Calculated properties

Pu2SeF4 (R-3m) | DFT (r2SCAN) | net magnetic moment 1.43 μB per atom